Calculated properties

Crystal, Space group, Case, Method, Remark, ⁹¹Zr Fermi contact term A_iso [MHz]
monoclinic zirconia, "P21/c, No. 14", "La(Zr)–Si(Zr) complex, charge 0, spin 1/2, about C1 symmetry, nucleus: Zr with 7 O at 2.03 to 2.24 Å, 2.22 Å from the atom with the most spin", r²SCAN on HSE06 geometries, "a lower, rearranged state exists; the isotropic part is numerically unsure by about 3 MHz; the isotropic part lacks core polarization; in a test radical the isotropic part was over 25% off the all-electron value", 7.54